compound  symmetry  system  theory  (110) out-of-plane strain [%]
CoPd2Ni  P4/mmm  (110) plane strained biaxially by +3%  PBE  -2.066